Simulation summary

| formula | space group | system | functional | remark | net magnetic moment μ [μ_B/atom] | experiment |
|---|---|---|---|---|---|---|
| EuO | Fm-3m | +0.5% uniaxial strain along [111] | PBE | - | 3.47 | unstrained EuO (Fm-3m): saturation moment per atom = 3.45 μB |
| AgNi | R-3m | - | PBEsol | doubtful | 0.14 | - |
| Al4MnHgSe8 | F-43m | - | PBEsol | not the ground state | 0.36 | - |
| Co3Fe4Mn | Pm | -1% uniaxial strain along [001] | PBEsol | - | 2.15 | - |
| TiScY2O6 | I4/m | - | HSE06+D3(BJ)-ATM | - | 0.10 | - |
| AlMn | Pm-3m | on the lattice of MnRh | LAK | - | 1.76 | - |
| Al8Fe4Y | I4/mmm | - | PBE | - | 0.41 | - |
| Mn2HfSr3O9 | P4mm | -2.25% biaxial strain in the (001) plane, other dimensions held | HSE06 | - | 0.00 | - |